bare Mo(110) versus α-cristobalite SiO2(101) with 4.9 NH2 per nm², initial uptake of Mo(CO)6 with no inhibitor, precursor at 10 Pa
functional: transition-state theory on rev-vdW-DF2//r²SCAN+rVV10 (no better than guessing on published processes)
remark: this method missed its lab check on sticking probabilities; first steps on ideal surfaces, not a film's selectivity; the slab has a lower form; this approach missed its lab check on selectivity; uptake on Mo(110) may be too high
log10 of the uptake rate on Mo(110) over that on aminated cristobalite (150 °C): 13.5
log10 of the uptake rate on Mo(110) over that on aminated cristobalite (250 °C): 11.7
log10 of the uptake rate on Mo(110) over that on aminated cristobalite (350 °C): 10.4